Computed values

Q: What does r2SCAN give for an In atom (with a share of the trapped electrons; neighbours O at 2.13, 2.24, 2.25, 2.26 and 2.31 Å; nearest metal In at 2.89 Å; 2.47 Å from the defect) at an O vacancy holding one H (charge -1; as H on metal; the missing O was bonded to 4 In; nearest metals In at 2.1 Å, In at 2.1 Å, In at 2.5 Å, In at 2.6 Å and In at 2.8 Å) in a-InGaZnO (In:Ga:Zn = 3:1:1) (remark: not checked against measurements; a learned potential made the glass; it may ionize in a larger cell; metals trap two of the electrons, and in HSE06 such forms are almost never as stable as charge +1; without the cell's charged background, about 0.2 eV higher per unit of positive charge; with the core hole its sign may differ)?
A: The initial-state In 1s core-level shift (CLS) from the mean In binding energy in the defect-free film is 0.10 eV and the In 1s binding energy shift without final-state effects, relative to the same atom in the absence of the defect is -0.01 eV.